At the PBE+U level, Rb$_2$MnCl$_5$ (P4/mmm, No. 123) shows an electronic permittivity of 2.93, a lowest optical vibration at Γ of 38 cm⁻¹ and a highest vibration at Γ, with the longitudinal shift of 328 cm⁻¹.

At the r2SCAN level, LaAuSn (P-6m2, No. 187) shows an energy of formation of -0.91 eV per atom.

According to r2SCAN+rVV10, Rb$_2$LiAlF$_6$ (P6$_3$mc, No. 186) has an energy of formation of -3.51 eV per atom.

According to PBE, YF$_2$ (yttrium difluoride) (Fm-3m, No. 225) has a volume of 14.7 Å³ per atom.